formula & space group & functional & formation energy [eV/atom] \\
\hline
copper manganese antimonide & P4/nmm & GGA-PBE & 0.11 \\
Ta$_3$Re & Fm$\bar{3}$m & r2SCAN meta-GGA & -0.25 \\
LiCuNbBr$_7$ & C2/m & r2SCAN+rVV10 & -1.01 \\
LiBiO2 & P4mm & optB86b-vdW & -1.53 \\